Computed values

K2NiF4-type La2NiO4, strained +5.4% in shear between [100] and [001]
functional: PBEsol
remark: not the ground state; doubtful
energy relative to the unstrained cell: 7.619 meV/atom
shear stress: 3.510 GPa

GaNbO4 (C2/m), +1.5% uniaxial strain along [100], other dimensions held
functional: r2SCAN
energy relative to the unstrained cell: 2.203 meV/atom
uniaxial stress, positive in tension: 3.888 GPa